First-principles data

initially bare α-MoO3(010), after adsorbing 0.8 HCl per nm², 1.29 nm² cell by r2SCAN+rVV10 (remark: from a provisional projection; the slab may be too thin) -> average Cl–H ICOHP of added Cl bonded to 1 H -7.90 eV, mean chlorine–hydrogen bond order (ICOBI) for added chlorine bound to 1 H 0.90